Computed values

DFT-HSE06 gives interstitial H near the interface of SiO2 on relaxed Si0.25Ge0.75(001) (2.8 Å into the amorphous SiO2 from interface 2, bonded to 1 Ge at charge +1, bonded to 1 H at charge -1) (remark: one site in one model; the defect moves or rebonds away from this site; this method missed its lab check) an ε_vert(0→-1) − E_VBM(Si0.25Ge0.75) of 0.77 eV, a Franck-Condon shift in the final state of the 0 → -1 charge transition of 0.51 eV, an ε_vert(-1→0) − E_VBM(Si0.25Ge0.75) of -0.19 eV, a Franck-Condon shift in the final state of the -1 → 0 charge transition of 0.45 eV and a ΔQ (0/-1) of 4.4 amu^½ Å.